Computed values

When Y2Ni4GaSn3 (P-4m2) is calculated with r²SCAN, the C11 is 167 GPa, the C12 is 71.8 GPa, the C13 is 99.3 GPa, the C33 is 151 GPa, the C44 is 0.8 GPa and the C66 is 31.7 GPa.